DFT results

single gas-phase pair of neutral He and Cu atoms, lowest state found, referenced to the free atoms by scalar-relativistic ωB97M-V (remark: not checked against measurements) → two-body interaction energy at 0.6 Å separation 70.55 eV, two-body interaction energy at 0.7 Å separation 41.76 eV, two-body interaction energy at 0.8 Å separation 24.82 eV, two-body interaction energy at 0.9 Å separation 14.74 eV, two-body interaction energy at 1 Å separation 8.773 eV, two-body interaction energy at 1.1 Å separation 5.280 eV
Ta(NMe2)5 adsorbed on bare RuAl(110), adsorbed as the whole molecule, 1.00 per square nanometre by vdW-DF2 (remark: the same calculation in r2SCAN+rVV10 missed its lab check; at best metastable, as a reacted form is lower in r2SCAN+rVV10) → adsorption energy, negative when adsorption is favourable -1.07 eV